Formula & Symmetry & Case & Theory & Result & lab value \\
\hline
SiS2 & C2/c & - & DFT-HSE06 & density 2.351 g/cc; average nearest-neighbor distance ⟨dNN⟩ 2.120 Å; lattice parameter a 8.717 Å; lattice parameter b 15.54 Å; lattice constant c 8.789 Å; lattice parameter β (conventional cell) 119.0 degrees & SiS2 (Ibam): density = 2020 kg/m³ (298 K) \\
BaTiAs2O8 & P-3 & +4.5% (0001) biaxial strain & DFT-HSE06 & calculated band gap 4.22 eV & - \\